Calculated properties

r2SCAN+rVV10 run on 2×1 reconstruction of the Si₀.₅Ge₀.₅ (100) surface terminated with one hydrogen per dimerized atom, reaction Ge-H* + GeCl4 → Ge-Cl* + GeHCl3, 1.22 nm² cell (remark: one random arrangement of the alloy) finished: Ge–Cl separation at the saddle point for the bond that forms = 2.75 Å, Ge–H separation at the saddle point for the bond that forms = 1.60 Å, d_TS(Ge–H) of the bond cleaved in the reaction = 1.87 Å, d_TS(Ge–Cl) of the bond cleaved in the reaction = 2.52 Å, minimum possible magnitude of the transition state's imaginary frequency = 123 cm⁻¹, ZPE(TS) − ZPE(separated reactants) = -0.01 eV